Computed values

amorphous SiO2 with 4.1 OH per 100 Å² of surface, reaction [C6H4N3]* + MoCl5 → Cl* + [C6H4N3]MoCl4 at a full inhibitor layer of benzotriazole (bound by benzotriazole + OH* → C6H4N3* + H2O; 2.1 per nm²), less one molecule per cell,, 1.45 nm² supercell, gas pressure 10 Pa by transition-state theory on HSE06-D3(BJ)//r2SCAN+rVV10 (remark: not checked against measurements; from a constrained structure, not a true saddle; one patch of a glass that a learned potential made; the reference layer relaxed to a lower form; the slab has a lower form; with estimated vibrations) -> common logarithm of the net per-site reaction rate in s⁻¹ at 250 °C, competition from other reactions ignored -9.7, common logarithm of the net per-site reaction rate in s⁻¹ at 400 °C, competition from other reactions ignored -7.8, common logarithm of the net per-site reaction rate in s⁻¹ at 550 °C, competition from other reactions ignored -6.5